Sn2C3 (R-3m) | rVV10 | enthalpy of formation 1.05 eV atom⁻¹
Zr₂Au (I4/mmm) | SevenNet-0 (machine-learned potential) | enthalpy of formation -0.41 eV atom⁻¹
AuAg₃In (R3m) | GGA-PBEsol | enthalpy of formation 0.01 eV atom⁻¹
WC-type NbN | GGA-PBEsol (remark: doubtful: it includes the strain energy of another functional's geometry) | enthalpy of formation -1.36 eV atom⁻¹; vs measured: NbN (phase not stated): formation enthalpy -56.2 kcal/mol, or -1.22 eV/atom (298 K)
Y₂Sc₂AlN₅ (R3m) | SevenNet-l3i5 (machine-learned potential) | enthalpy of formation -1.59 eV atom⁻¹
BaCaSn2O6 (Imm2) | GGA-PBE | enthalpy of formation -2.17 eV atom⁻¹
TaSi₂C₃ (P3m1) | PET-OMat-S (machine-learned potential) | enthalpy of formation -0.02 eV atom⁻¹
Zn4SSeTe2 (P3m1) | MS2 (remark: doubtful: it includes the strain energy of another functional's geometry) | enthalpy of formation -0.51 eV atom⁻¹
Zr₃Mo₃Si₂ (R32) | PET-OMAD-S (machine-learned potential) | enthalpy of formation -0.36 eV atom⁻¹
CaAl₂HfO₆ (R32) | GGA-PBEsol (remark: doubtful: it includes the strain energy of another functional's geometry) | enthalpy of formation -3.19 eV atom⁻¹
BaSrRu2O6 (Imm2) | GGA-PBE | enthalpy of formation -1.76 eV atom⁻¹
In₂AlSb₂As (P3m1) | GGA-PBEsol | enthalpy of formation -0.12 eV atom⁻¹
alarsite (AlAsO₄) | GGA-PBEsol (remark: doubtful: it includes the strain energy of another functional's geometry) | enthalpy of formation -2.03 eV atom⁻¹; vs measured: formation enthalpy -1431.1 kJ/mol (298.15 K)
LiBSiSe₄ (I4̄) | r²SCAN | enthalpy of formation -0.60 eV atom⁻¹
ZrSiO₄ (Cmmm) | GGA-PBE | enthalpy of formation -2.78 eV atom⁻¹; vs measured: ZrSiO4 (phase not stated): formation enthalpy -2036 kJ/mol, or -3.517 eV/atom (298 K)
Ta₄WC₅ (R3̄m) | GGA-PBEsol (remark: doubtful: it includes the strain energy of another functional's geometry) | enthalpy of formation -0.53 eV atom⁻¹